intermetallic Ag3In2Sn2 (I4mm) ((001) plane strained biaxially by -1%) was studied in PET-OMat-S (machine-learned potential), where its strain energy equals 0.418 meV per atom and its average in-plane stress (tensile positive) equals -0.286 GPa.
Sr3Sb2P (P-62m) (+1.2% shear deformation between [1-100] and [11-20]) was studied in PET-MAD-S 1.6 (machine-learned potential), where its strain energy equals 0.334 meV per atom and its shear stress τ equals 0.247 GPa.